Crystal & Space group & Theory & Remark & Result \\
\hline
Rb2SrCd2O4 & C2/m & DFT (LDA) & doubtful & hole mass (harmonic mean over directions) 1.338 m_e \\
tetragonal YSc$_2$InN$_4$ & P4mm & DFT (LDA) & - & hole mass (harmonic mean over directions) 0.372 m_e \\
Al4As3Sb & R3m & DFT-r2SCAN & - & hole mass (harmonic mean over directions) 0.279 m_e \\
monoclinic MgBiS$_2$Br & C2/m & DFT-PBEsol & doubtful & hole mass (harmonic mean over directions) 1.153 m_e \\
rhombohedral NaLa$_2$TaS$_6$ & R3 & DFT-r2SCAN & - & hole mass (harmonic mean over directions) 0.766 m_e; highest zone-centre vibration of the computed cell 378.3 cm⁻¹ \\
tetragonal BaSr$_3$S$_4$ & P4/mmm & DFT-PBEsol & - & hole mass (harmonic mean over directions) 0.515 m_e; shear modulus (Hill average) 31.48 GPa; Young's modulus (Hill average) 78.33 GPa; elastic constant C11 90.35 GPa; elastic constant C12 44.30 GPa \\
monoclinic Sr$_6$As$_3$P & Cm & TASK & - & hole mass (harmonic mean over directions) 0.514 m_e \\
BaLaAgS3 & Cmcm & OFR2 & - & hole mass (harmonic mean over directions) 0.659 m_e \\